r²SCAN predicts that SnRu4Sc5 (P4/mmm) has a colour CIELAB (L*) of 75, a colour CIELAB (a*) of 1, a colour CIELAB (b*) of 5 and a colour CIELAB (C*) of 5.
r²SCAN gives In8CuCa2 (P4/mmm) a colour CIELAB (L*) of 91, a colour CIELAB (a*) of 0.00, a colour CIELAB (b*) of 1 and a colour CIELAB (C*) of 1.
r²SCAN predicts that AlGaRh4Sc2 (P4/mmm) has a colour CIELAB (L*) of 74, a colour CIELAB (a*) of 11, a colour CIELAB (b*) of 9 and a colour CIELAB (C*) of 14.
r²SCAN predicts that WScB3 (Cmcm) has a colour CIELAB (L*) of 78, a colour CIELAB (a*) of -3, a colour CIELAB (b*) of 5 and a colour CIELAB (C*) of 6.
r²SCAN predicts that SnPd6Li5 (Cmmm) has a colour CIELAB (L*) of 83, a colour CIELAB (a*) of 0.00, a colour CIELAB (b*) of 5 and a colour CIELAB (C*) of 5.
r²SCAN predicts that Ga3CuMg2 (Pmm2) has a colour CIELAB (L*) of 89, a colour CIELAB (a*) of 1, a colour CIELAB (b*) of 2 and a colour CIELAB (C*) of 2.
r2SCAN+rVV10 predicts that BiZrCa (P4/nmm) has a colour CIELAB (L*) of 66, a colour CIELAB (a*) of 1, a colour CIELAB (b*) of -7 and a colour CIELAB (C*) of 7.
r²SCAN gives SnIn4Mg15 (P4/mmm) a colour CIELAB (L*) of 92, a colour CIELAB (a*) of 1, a colour CIELAB (b*) of 0.00 and a colour CIELAB (C*) of 1.
r²SCAN gives SnAl2Ag8 (C2/m) a colour CIELAB (L*) of 86, a colour CIELAB (a*) of 1, a colour CIELAB (b*) of 2 and a colour CIELAB (C*) of 3.
r²SCAN gives Rh4ZrMg2Ge (P4/mmm) a colour CIELAB (L*) of 78, a colour CIELAB (a*) of 0.00, a colour CIELAB (b*) of 3 and a colour CIELAB (C*) of 3.
r²SCAN predicts that Mo4W2TaTi2 (C2/m) has a colour CIELAB (L*) of 80, a colour CIELAB (a*) of 1, a colour CIELAB (b*) of 1 and a colour CIELAB (C*) of 2.
r²SCAN predicts that GaPd6Se2 (I4mm) has a colour CIELAB (L*) of 83, a colour CIELAB (a*) of 2, a colour CIELAB (b*) of 2 and a colour CIELAB (C*) of 3.
r²SCAN predicts that Sn3Au2Ca2 (C2/m) has a colour CIELAB (L*) of 82, a colour CIELAB (a*) of 0.00, a colour CIELAB (b*) of 2 and a colour CIELAB (C*) of 2.
r²SCAN predicts that Sc6Ge2Te3S (C2/m) has a colour CIELAB (L*) of 68, a colour CIELAB (a*) of 4, a colour CIELAB (b*) of 3 and a colour CIELAB (C*) of 5.
r²SCAN gives BaAu3Sn (I4mm) a colour CIELAB (L*) of 82, a colour CIELAB (a*) of -2, a colour CIELAB (b*) of 7 and a colour CIELAB (C*) of 7.
r²SCAN predicts that AlRhY4 (F-43m) has a colour CIELAB (L*) of 77, a colour CIELAB (a*) of -3, a colour CIELAB (b*) of -3 and a colour CIELAB (C*) of 4.
r²SCAN predicts that Al2Ta3Si4 (C2) has a colour CIELAB (L*) of 73, a colour CIELAB (a*) of 2, a colour CIELAB (b*) of 0.00 and a colour CIELAB (C*) of 2.
r²SCAN predicts that GaV4C2Sb (P-6m2) has a colour CIELAB (L*) of 79, a colour CIELAB (a*) of -5, a colour CIELAB (b*) of 8 and a colour CIELAB (C*) of 10.
r²SCAN gives BaIr2Ga9 (P6/mmm) a colour CIELAB (L*) of 82, a colour CIELAB (a*) of 0.00, a colour CIELAB (b*) of 1 and a colour CIELAB (C*) of 1.
r²SCAN predicts that RhZr4Si (P4/mcc) has a colour CIELAB (L*) of 80, a colour CIELAB (a*) of -1, a colour CIELAB (b*) of 8 and a colour CIELAB (C*) of 8.
r²SCAN predicts that PdCu2Au (P4/mmm) has a colour CIELAB (L*) of 83, a colour CIELAB (a*) of 0.00, a colour CIELAB (b*) of 6 and a colour CIELAB (C*) of 6.
r²SCAN predicts that Al2Ag2Sr (P4/nmm) has a colour CIELAB (L*) of 88, a colour CIELAB (a*) of -1, a colour CIELAB (b*) of 6 and a colour CIELAB (C*) of 6.
r2SCAN+rVV10 gives CuGeSe3 (C2/m) a colour CIELAB (L*) of 63, a colour CIELAB (a*) of 4, a colour CIELAB (b*) of 1 and a colour CIELAB (C*) of 4.
r²SCAN gives PtRhSb2 (P-3m1) a colour CIELAB (L*) of 81, a colour CIELAB (a*) of -1, a colour CIELAB (b*) of 12 and a colour CIELAB (C*) of 12.
r²SCAN gives MoTa2 (P4/mmm) a colour CIELAB (L*) of 77, a colour CIELAB (a*) of 4, a colour CIELAB (b*) of 2 and a colour CIELAB (C*) of 4.
r²SCAN predicts that AgIr3Y4 (R-3m) has a colour CIELAB (L*) of 77, a colour CIELAB (a*) of 2, a colour CIELAB (b*) of 17 and a colour CIELAB (C*) of 17.
r²SCAN gives Al3ZnAu4Sr2 (P-4m2) a colour CIELAB (L*) of 86, a colour CIELAB (a*) of 0.00, a colour CIELAB (b*) of 0.00 and a colour CIELAB (C*) of 0.00.
r²SCAN predicts that Ta3InC (Cmcm) has a colour CIELAB (L*) of 77, a colour CIELAB (a*) of 1, a colour CIELAB (b*) of 5 and a colour CIELAB (C*) of 5.
r²SCAN predicts that IrRu6V5 (Immm) has a colour CIELAB (L*) of 85, a colour CIELAB (a*) of 1, a colour CIELAB (b*) of -2 and a colour CIELAB (C*) of 2.
r²SCAN gives In2Pt2IrSc5 (P4/mbm) a colour CIELAB (L*) of 79, a colour CIELAB (a*) of 1, a colour CIELAB (b*) of 4 and a colour CIELAB (C*) of 4.
r²SCAN predicts that GaCoLaN (P4/nmm) has a colour CIELAB (L*) of 73, a colour CIELAB (a*) of -1, a colour CIELAB (b*) of 10 and a colour CIELAB (C*) of 10.
r²SCAN predicts that Cu3PtLa2 (Fmmm) has a colour CIELAB (L*) of 71, a colour CIELAB (a*) of 4, a colour CIELAB (b*) of -7 and a colour CIELAB (C*) of 8.